DFT results

## Ta1 Ti1 W2 (Imm2, No. 44), (010) facet, d_slab = 9.0 Å
DFT (r2SCAN) results
density of states within about 0.2 eV of the Fermi level: 0.954 states/eV per atom

## Bi1 Ca1 Pd1 (Pnma, No. 62), (100) facet, d_slab = 7.4 Å
DFT (PBEsol) results
density of states within about 0.2 eV of the Fermi level: 0.618 states/eV per atom